{"compound": "InGaZnO4 (indium gallium zinc oxide)", "space_group": "P2/m", "system": "Li–N complex (Li(Zn)–N(O)), cation-ordered cell, O site with 2 Ga + 2 Zn neighbours and average bond length 2.03 Å, M = 1 μB at charge +1, M = 0 μB at charge 0", "method": "DD-r²SCAN", "remark": "one charge is never the lowest (negative U)", "(+/0) donor level above the valence band [eV]": 2.20, "(+/0) donor level below the conduction band [eV]": 1.89}
{"compound": "yttrium-doped InSb (F-43m) with a dopant concentration of 4.5×10²⁰ atoms/cm³ (3.12% of the indium replaced)", "system": "periodic impurity array (q = 0), undoped r2SCAN+rVV10 latt. params., w/o SOC", "method": "r2SCAN", "remark": "not checked against measurements", "mean energy Ed − Ev of the Y-derived d level within the conduction band [eV]": 1.58, "bottom of the Y d level in the conduction band, measured from the valence band maximum [eV]": 1.40, "top of the Y-derived d level resonant in the conduction band, referenced to Ev [eV]": 1.75, "occupancy of the Y d level in the conduction band [%]": 0.0, "Y contribution to the Y d-derived level in the conduction band [%]": 33}
{"compound": "the reaction Al(CH3)3* → Al(CH3)2* + CH3* on Al/Ni-terminated NiAl(110) precovered with 1.2 dmap per nm²", "system": "1.64 nm² cell, dmap: 1-dimethylamino-2-propoxide", "method": "RPBE//rev-vdW-DF2", "remark": "counts from the reactant's rearranged layer; the top may be too high, as its layer is in a higher form than the reactant's; the search may have missed a lower arrangement of the layer", "transition-state level on the energy profile, with the gas-phase reactant as zero [eV]": 0.77}
{"compound": "amorphous multicomponent oxide with In, Ga and Zn cations in a mole ratio of 2:1:3", "system": "In atom (with a share of the trapped electrons; neighbours O at 2.16, 2.20, 2.25 and 2.29 Å; nearest metal Ga at 2.70 Å; 5.56 Å from the defect) at an O vacancy holding one H (charge -1; as H on metal; the missing O was bonded to 2 In, 1 Ga and 1 Zn; nearest metals In at 2.0 Å, In at 2.2 Å, Zn at 2.5 Å, Ga at 3.0 Å and Zn at 3.1 Å)", "method": "r2SCAN", "remark": "not checked against measurements; a learned potential made the glass; metals trap two of the electrons, and in HSE06 such forms are almost never as stable as charge +1; without the cell's charged background, about 0.2 eV higher per unit of positive charge; with the core hole its sign may differ", "initial-state In 1s core-level binding energy shift relative to the In average in the defect-free film [eV]": 0.17, "In 1s binding energy shift in the initial-state approximation, relative to the same atom without the defect [eV]": -0.57}
{"compound": "B1 MgO", "system": "Al–Sc complex (Al(Mg)–Sc(Mg)), charge +1, spin 1/2, about C2v symmetry, nucleus: Sc with 6 O at 2.13 to 2.20 Å, part of the defect and with the most spin", "method": "PBEsol on HSE06 geometries", "remark": "transition-metal guests' couplings missed their lab check; the orbital term is left out, and may be large", "scandium-45 isotropic hyperfine constant [MHz]": 32.5, "axial ⁴⁵Sc HFC parameter b (A∥ = A_iso + 2b) [MHz]": -21.2}
{"compound": "gaseous SH", "system": "name: sulfanyl radical", "method": "binary-encounter-Bethe (BEB) theory on G0W0 levels//ωB97X-D3(BJ)", "remark": "this method missed its lab check", "maximum total electron ionization cross section σ_max [Å²]": 4.27}
{"compound": "intermetallic Ni2Al3", "space_group": "P-3m1", "system": "N(i) diffusion, highest-D direction, (001) in-plane", "method": "r²SCAN+rVV10 + harmonic transition-state theory on rescaled r²SCAN geometries and vibrations", "remark": "not checked against measurements; the lowest interstitial has a host atom off its site, which may take a high barrier to reach; in the undisturbed crystal it would dissolve less, bind to vacancies more strongly and perhaps move faster; the barrier within one plane is at rougher settings; one hop wasn't confirmed by a DFT saddle, so a barrier may be higher; reaching this path from the most stable site may cost more", "base-10 logarithm of the diffusivity D (m²/s) at 100 °C": -17.3, "base-10 logarithm of the diffusivity D (m²/s) at 400 °C": -13.1, "base-10 logarithm of the diffusivity D (m²/s) at 800 °C": -11.1, "diffusion Ea (local Arrhenius slope, 400 °C) [eV]": 0.70, "log10 of the diffusion pre-exponential factor D0 (m²/s) at 400 °C": -7.8}
{"compound": "corundum (Al2O3)", "system": "Bi on Al's site, net spin 0 μB at charge 0 and 1 μB at charge -1", "method": "HSE06 + one-dimensional multiphonon theory", "remark": "depends on where the coupling is taken; such values missed their lab check badly, and real capture can be far faster", "direct multiphonon electron capture cross-section at room temperature, charge state 0 [cm²]": 3.8e-18, "direct multiphonon electron capture cross-section at 150 K, charge state 0 [cm²]": 4.5e-18, "direct multiphonon electron capture cross-section at 450 K, charge state 0 [cm²]": 3.5e-18, "nonradiative electron capture coefficient at room temperature, direct multiphonon emission, for a center initially in charge state 0 [cm³/s]": 7.2e-11, "apparent activation energy for thermally activated electron capture, from σn(T) near 300 K, capture at charge 0 [eV]": -0.01}
{"compound": "amorphous InZnO_x (In/Zn = 2/1)", "system": "In atom (bonded to 4 O; to 5 O without the defect; 2.34 Å from the defect) at an O vacancy (charge +2; the missing O was bonded to 3 In; nearest metals In at 2.3 Å, In at 2.3 Å, In at 2.4 Å, Zn at 3.1 Å and In at 3.6 Å)", "method": "r2SCAN", "remark": "not checked against measurements; a learned potential made the glass; without the cell's charged background, about 0.2 eV higher per unit of positive charge; with the core hole its sign may differ", "initial-state In 1s core-level binding energy shift relative to the In average in the defect-free film [eV]": 0.35, "In 1s binding energy shift in the initial-state approximation, relative to the same atom without the defect [eV]": 0.64}
{"compound": "reaction WOCl4(g) + 2 Al(CH3)3(g) → W(s) + 2 Al(CH3)Cl2(g) + CO(g) + 3 CH4(g)", "method": "rev-vdW-DF2", "remark": "this method missed its lab check, putting depositions too far uphill", "electronic energy change of the reaction, ΔE [eV]": -3.00, "free energy change of the reaction at 200 °C, 1 bar of each gas [eV]": -4.69, "free energy change of the reaction at 300 °C, 1 bar of each gas [eV]": -5.02, "free energy change of the reaction at 400 °C, 1 bar of each gas [eV]": -5.35}
{"compound": "H-terminated Ge(111) (one H per surface Ge atom)", "system": "etch step (*Ge)GeH2(OH) + HF(g) → *GeH + GeH2F(OH)(g) (HF breaking the last Ge-Ge back bond), cell area 1.25 nm²", "method": "r²SCAN+rVV10", "remark": "its k-points omit Γ, so the gap may be too wide", "E_LUMO of the reacted slab (E_vac = 0, any gas product removed) [eV]": -3.20}
{"compound": "equilibrium [WO2(C6H4O2)(OH)(H2O)]⁻ + C6H6O2 ⇌ [WO(C6H4O2)2(OH)]⁻ + 2 H2O in aqueous solution", "system": "ligand, in any protonation state: catecholate", "method": "ωB97M-V/C-PCM//B3LYP-D4 with no outer waters", "remark": "not checked against measurements, and ωB97M-V/SMD's mean absolute error on binding constants is 9.3 log units", "log K at 25 °C": 2.6}
{"compound": "Cl:Si(001)-2×1", "system": "band of the symmetric Si-Cl stretch of Cl bonded to Si (mixed with the Si-Si stretch of Si bonded to three Cl and Si; motion of the slab's own bonds; one mode per cell) at the reacting site after the step SiCl2(g) + Cl* → SiCl3* (at a surface Si atom), 2.4 nm² surface cell", "method": "rev-vdW-DF2", "remark": "the product may have lower forms", "average bond length for the stretching mode [Å]": 2.052}
{"compound": "reaction MoO2(acac)2* → MoO(acac)2* + O* on Mo(110) precovered with 9.1 O per nm²", "system": "1.75 nm² cell, acac: acetylacetonate", "method": "harmonic transition-state theory on rev-vdW-DF2", "remark": "this method missed its lab check on clean surfaces' barriers; the saddle is mainly another motion than the bond's breaking; may be too fast, as any rise to the separated fragments isn't counted", "decadic logarithm of the forward rate coefficient in s⁻¹ at 200 °C": 8.2, "decadic logarithm of the forward rate coefficient in s⁻¹ at 300 °C": 9.1, "decadic logarithm of the forward rate coefficient in s⁻¹ at 400 °C": 9.7, "decadic logarithm of the reactive sticking coefficient at 300 °C in the absence of blocking by the layer": 0.0}
{"compound": "V atom occupying an Ir site in amorphous Ir45Ta55", "system": "average over sites", "method": "PBEsol on r²SCAN geometries", "remark": "not checked against measurements; a learned potential made the glass; only 2 sites gave a value; sites were chosen for an easy hop of the host's atom", "solute–vacancy binding energy for an adjacent Ir vacancy (positive = attraction) [eV]": -0.39}
{"compound": "amorphous multicomponent oxide with In, Ga and Zn cations in a mole ratio of 1:3:6", "system": "O atom (bonded to 1 Ga and 2 Zn; 3.36 Å from the defect) at an O vacancy holding one H (charge -1; as H on metal; the missing O was bonded to 1 Ga and 3 Zn; nearest metals Zn at 1.9 Å, Zn at 2.0 Å, Ga at 2.1 Å, Zn at 2.7 Å and Ga at 2.8 Å)", "method": "HSE06 on r²SCAN geometries", "remark": "such values missed their lab check; a learned potential made the glass; metals trap two of the electrons, and in HSE06 such forms are almost never as stable as charge +1", "¹⁷O quadrupole coupling constant (C_Q) [MHz]": 5.03}
{"compound": "lone aluminum adatom at a B step on Al(111) whose edge has bismuth in every second site", "method": "RPBE", "remark": "the same calculation in r2SCAN+rVV10 missed its lab check on barriers; it may sink or react before it hops; the added element's arrangement is assumed", "terrace hopping barrier, upper terrace [eV]": 0.126}
{"compound": "amorphous In-Zn oxide (In:Zn = 1:3)", "system": "Zn atom (neighbours O at 1.92, 1.95 and 2.03 Å; H at 1.75 Å; nearest metal Zn at 2.96 Å; 1.75 Å from the defect) at an O vacancy holding one H (charge +1; as H on metal; the missing O was bonded to 4 Zn; nearest metals Zn at 1.9 Å, Zn at 2.0 Å, Zn at 2.1 Å, Zn at 2.7 Å and Zn at 3.4 Å)", "method": "r²SCAN ΔSCF", "remark": "not checked against measurements; a learned potential made the glass; without the cell's charged background, about 0.2 eV higher per unit of positive charge", "core-electron binding energy shift ΔCEBE of Zn 2p from the Zn mean in the defect-free film [eV]": 0.49}
{"compound": "monoclinic HfO2", "system": "F–Nb complex (F(O)–Nb(Hf)), charge 0, spin 1, on the O site with 3 Hf at a mean 2.08 Å, about C1 symmetry, nucleus: Nb with 6 O at 2.09 to 2.27 Å and 1 F at 2.22 Å, part of the defect and with the most spin", "method": "DD-PBE0 on HSE06 geometries", "integrated spin magnetization in the atom's Voronoi volume [electrons]": 1.506}
{"compound": "Cu", "space_group": "Fm-3m", "system": "ordered alloy with Pd on 1 of 16 Cu sites, neutral Cu15Pd cell of symmetry Im-3m, in tension along [110], other stresses relaxed", "method": "RPBE", "remark": "not checked against measurements; earlier instabilities weren't tested; too small to tell from the k-mesh's error", "relative change in theoretical tensile strength σth vs. the pure host [%]": -1.2}
{"compound": "amorphous InGaO_x (In/Ga = 3/1)", "system": "O atom (bonded to 4 In; 3.15 Å from the defect) at interstitial H (charge -1; as a hydroxyl; nearest metals In at 2.5 Å, In at 2.5 Å, In at 2.8 Å, In at 3.0 Å and In at 3.3 Å)", "method": "HSE06 on r²SCAN geometries", "remark": "such values missed their lab check; a learned potential made the glass; it may ionize in a larger cell; metals trap two of the electrons, and in HSE06 such forms are almost never as stable as charge +1; includes a lasting rearrangement of the glass", "¹⁷O quadrupole coupling constant (C_Q) [MHz]": -2.66}
{"compound": "In vacancy with added H near the amorphous HfO2/amorphous In2O3 interface", "system": "in the amorphous In2O3, 0.8 Å away from interface 1", "method": "HSE06", "remark": "one site in one model; includes a wider rearrangement of the stack; not checked against measurements", "ΔE_pass relative to H2 molecules, EF at mid-gap of a-In2O3 (negative = exothermic) [eV]": -2.40}
{"compound": "antiparallel bilayer of CdI2-type ZnCl2 on GaS in AbbA CbA stacking", "system": "site order bottom to top, uppercase = anion, coherently strained layers", "method": "HSE06-D3(BJ) on r²SCAN+rVV10 geometries", "remark": "not checked against measurements; sensitive to the layer spacing, which this method didn't relax", "ΔE_stack w.r.t. AbbA BaC [meV per unit cell]": -0.77}
{"compound": "rutile (TiO2)", "system": "substitutional Pd on the Ti site (Pd(Ti)), overall spin moment 1 μB when the defect charge is -1, 2 μB when it is -2", "method": "r²SCAN + one-dimensional multiphonon theory with HSE06 coupling", "remark": "a lower electronic state was found; depends on the cell's size; other routes probably dominate; such values missed their lab check badly, and real capture can be far faster", "direct multiphonon electron capture cross-section at room temperature, charge state -1 [cm²]": 3.8e-18}
{"compound": "clean (100) facet of the cubic polymorph of TaN (distorted structure)", "system": "surface Ta atom (bonded to 5 N, and to N of the adsorbate; 0.5 Å below the adsorbate-free surface's top heavy atom) beside intact adsorbed N2, surface coverage 0.65 nm⁻²", "method": "r²SCAN ΔSCF on r²SCAN+rVV10 geometries", "remark": "its lab check passed, but had no case like this; the thin slab distorts; the surface is metastable, as it has a lower form; the slab is probably too thin, so it may be 0.4 eV off", "Ta 4f7/2 core-level shift with respect to the substrate line [eV]": -0.22, "initial-state contribution to the Ta 4f7/2 core-level shift relative to the substrate peak [eV]": -0.41, "relaxation contribution to the Ta 4f7/2 chemical shift with respect to the substrate peak [eV]": 0.19}
{"compound": "amorphous InZnO_x (In/Zn = 5/1)", "system": "O atom (bonded to 3 In and 1 Zn; 2.76 Å from the defect) at an O vacancy (charge +2; the missing O was bonded to 3 In; nearest metals In at 2.2 Å, In at 2.4 Å, In at 2.7 Å, Zn at 2.9 Å and In at 3.4 Å)", "method": "r2SCAN", "remark": "such values missed their lab check; a learned potential made the glass", "¹⁷O quadrupole coupling constant (C_Q) [MHz]": 2.80, "asymmetry parameter of the nuclear quadrupole interaction": 0.76}
{"compound": "(V_O + F) near the interface of amorphous SiO2 with overlying monoclinic HfO2(001)", "system": "in the amorphous SiO2, 0.6 Å away from interface 1", "method": "TASK", "remark": "one site in one model; a metastable level in HSE06; includes a wider rearrangement of the stack; its depth differs with its charge; the same calculation in HSE06 missed its lab check", "Et − EV (0/-1, m-HfO2) [eV]": 3.79}
{"compound": "CCH2CC(O)O on Ir(100)", "method": "rev-vdW-DF2", "nearest-neighbour C_ads–Ir_surf distance [Å]": 1.93, "nearest-neighbour O_ads–Ir_surf distance [Å]": 2.12, "longest carbon-carbon bond length in the adsorbate [Å]": 1.54, "intramolecular C–H bond length of the adsorbed species [Å]": 1.10, "longest C–O bond in the adsorbed species [Å]": 1.42}
{"compound": "cubic BN", "system": "S–vacancy complex (S(N)–V(B)), charge -1, spin 1/2, about C3v symmetry, nucleus: B with 4 N at 1.49 to 1.58 Å, 2.83 Å from the atom with the most spin, mean of 6 alike", "method": "r²SCAN on HSE06 geometries", "¹¹B quadrupolar coupling constant CQ [MHz]": -0.94, "integrated spin magnetization in the atom's Voronoi volume [electrons]": -0.003}
{"compound": "system of one Br atom and a single unsupported 1H-WSe2 sheet without defects", "system": "at the saddle point for passage through the sheet", "method": "RPBE-D3(0) on r²SCAN+rVV10 geometries", "remark": "bonds of the sheet break open; new bonds form within the sheet", "net magnetic moment [μB]": 1, "magnitude of the largest atomic moment opposing the main one, in its PAW sphere [μB]": 0.24, "largest per-atom magnetic moment, absolute size within its PAW sphere [μB]": 0.24}
{"compound": "pristine Ru(0001) slab", "system": "band of the C-C stretch of CH bonded to two C and Ru (mixed with the bend of CH bonded to two C and two Ru; the 4th highest in wavenumber of 4 such; one mode per cell) at the reacting site after the step RuCp2 → C10H9Ru* + H* (RuCp2 dissociates at a C-H bond of a ring), 1.0 nm² surface cell", "method": "PBEsol", "remark": "such values missed their lab check in r2SCAN+rVV10; the product may have lower forms", "wave number (harmonic) [cm-1]": 1046}
{"compound": "an extra K atom in amorphous Ta3N5", "system": "charge +1, Fermi level at mid-gap, mean over cells' lowest sites", "method": "r²SCAN+rVV10 on r²SCAN geometries", "remark": "not checked against measurements; a learned potential made the glass; the glass settled further in some cells", "solution energy relative to bulk K [eV]": -2.46, "solution energy relative to a free K atom [eV]": -3.37}